First-principles data

## SnGeMoSiO6 (space group R3, #146)
PBEsol+SOC results
magnetic moment: 0.20 μB per atom

## NbFePbSrO6 (space group F-43m, #216)
revTPSS results
remark: not the ground state
magnetic moment: 0.50 μB per atom

## ZnFeCo2 (space group P4/mmm, #123)
BLYP results
magnetic moment: 1.28 μB per atom

## NiCN2 (space group P-6m2)
r²SCAN results
magnetic moment: 0.00 μB per atom

## ordered Co2Ge0.5Si0.5 (space group P4/mmm, #123), fixed Pt4GeSi cell
MS0 results
magnetic moment: 0.89 μB per atom

## PtNiF6 (space group R-3, #148), +0.75% isotropic strain within the (10-10) plane
r2SCAN+rVV10 results
magnetic moment: 0.25 μB per atom
experiment: unstrained PtNiF6 (LiSbF6 type, R-3): saturation moment per atom 0.136 μB (4.2 K, magnetization vs 1/H)

## ZnIrFe2 (space group P4/mmm, #123)
HSE06 results
magnetic moment: 1.66 μB per atom

## OsLaH6 (space group R-3m, #166)
HSE06 results
magnetic moment: 0.12 μB per atom